Within HSE06, the (101) facet of MgAlF5 in Immm (terminated by a half-occupied layer of AlF2, with F beneath, from the bulk band edges) is found to have an electron affinity χ of 1.5 eV.

Within r2SCAN with HSE06 band edges, N_O in BaGa2Si2O8 in C2/c (Wyckoff site 8f, x = 0.14, y = 0.12, z = 0.73, optimal growth conditions for forming this defect) is found to have a defect formation energy of the +1 charge state for EF at the valence band edge of 1.19 eV, a defect formation energy of the 0 charge state for EF at the valence band edge of 2.62 eV and a defect formation energy of the -1 charge state for EF at the valence band edge of 5.77 eV.